| Formula | Symmetry | Functional | Result |
|---|---|---|---|
| PaZr5N6 (protactinium zirconium nitride) | C2/m | r²SCAN | logarithmic mean energy of the phonons that couple in r2SCAN 28.3 meV; London penetration depth without defects 49 nm; coherence length without defects in r2SCAN 70 nm; spread of the superconducting gap over the Fermi surface in r2SCAN 51 %; product of λ and the phonons' mean square energy in r2SCAN 887 meV² |
| YTh3C2As2 | R-3m | r²SCAN | logarithmic mean energy of the phonons that couple in r2SCAN 19.8 meV; London penetration depth without defects in r2SCAN 91 nm; coherence length without defects in r2SCAN 797 nm; product of λ and the phonons' mean square energy in r2SCAN 319 meV² |
| YPt2B2C (yttrium platinum borocarbide) | I4/mmm | r²SCAN | logarithmic mean energy of the phonons that couple in r2SCAN 19.1 meV; London penetration depth without defects in r2SCAN 57 nm; coherence length without defects in r2SCAN 16 nm; spread of the superconducting gap over the Fermi surface in r2SCAN 53 %; product of λ and the phonons' mean square energy in r2SCAN 1761 meV² |
| ZrRhSn | F-43m | r²SCAN | logarithmic mean energy of the phonons that couple in r2SCAN 12.7 meV; London penetration depth without defects in r2SCAN 79 nm; coherence length without defects in r2SCAN 14 nm; spread of the superconducting gap over the Fermi surface in r2SCAN 8 %; product of λ and the phonons' mean square energy in r2SCAN 259 meV² |
| BeB2 | Cmcm | r²SCAN | logarithmic mean energy of the phonons that couple in r2SCAN 74.1 meV; product of λ and the phonons' mean square energy in r2SCAN 1659 meV² |
| intermetallic Ba6IrAu | R3 | r²SCAN | logarithmic mean energy of the phonons that couple in r2SCAN 5.5 meV; product of λ and the phonons' mean square energy 6 meV² |
| TmGaSi (thulium gallium silicide) | I4_1md | r²SCAN | logarithmic mean energy of the phonons that couple in r2SCAN 13.2 meV; product of λ and the phonons' mean square energy in r2SCAN 102 meV² |
| intermetallic ThHg2 | P6_3/mmc | r²SCAN | logarithmic mean energy of the phonons that couple in r2SCAN 7.5 meV; product of λ and the phonons' mean square energy 19 meV² |
| Nb6GaAs (niobium gallium arsenide) | Pm-3 | r²SCAN | logarithmic mean energy of the phonons that couple in r2SCAN 17.2 meV; London penetration depth without defects in r2SCAN 85 nm; coherence length without defects in r2SCAN 5 nm; spread of the superconducting gap over the Fermi surface in r2SCAN 33 %; product of λ and the phonons' mean square energy in r2SCAN 573 meV²; thermodynamic critical field at 0 K 570 mT |
| Sc3Zr5N8 (scandium zirconium nitride) | R-3m | r²SCAN | logarithmic mean energy of the phonons that couple in r2SCAN 32.0 meV; London penetration depth without defects in r2SCAN 45 nm; coherence length without defects in r2SCAN 91 nm; spread of the superconducting gap over the Fermi surface in r2SCAN 59 %; product of λ and the phonons' mean square energy in r2SCAN 1073 meV² |
| intermetallic SrPbSn2 | R-3m | r²SCAN | logarithmic mean energy of the phonons that couple in r2SCAN 6.5 meV; London penetration depth without defects in r2SCAN 60 nm; coherence length without defects in r2SCAN 157 nm; spread of the superconducting gap over the Fermi surface in r2SCAN 22 %; product of λ and the phonons' mean square energy in r2SCAN 57 meV² |
| MnP-type tungsten phosphide | Pnma | r²SCAN | logarithmic mean energy of the phonons that couple in r2SCAN 19.2 meV; London penetration depth without defects in r2SCAN 65 nm; coherence length without defects in r2SCAN 344 nm; spread of the superconducting gap over the Fermi surface in r2SCAN 41 %; product of λ and the phonons' mean square energy in r2SCAN 294 meV² |